Task: estimate the r2SCAN meta-GGA result for CaAg2GeO4 in I222 (on the lattice of SrAg2GeO4).
Answer: reflectance at 589 nm 15.04 %, n at 589 nm 2.252, extinction coefficient at 589 nm 0.161, n at 193 nm 1.938 and extinction coefficient at 193 nm 0.864